[B3LYP] Sc₂Ge₂Te₅ (P3̄m1), biaxial ε_∥ = -2%, (0001) plane: calculated smallest direct gap = 1.636 eV
[DFT (PBEsol)] Pb₂SbNbO₆ (Amm2): volume = 15.5 Å³/atom